DFT results

rev-vdW-DF2 run on gallium nitride (GaN) (P63/mmc, hexagonal) finished: density = 4.412 g/cm³, mean distance to the nearest neighbour = 1.848 Å, lattice constant a = 3.201 Å, lattice constant c = 7.101 Å, mean distance from the Ga site to its 3 nearest neighbours = 1.848 Å [measured: GaN (wurtzite, P63mc): density = 6.1 g/cm³ (300 K)]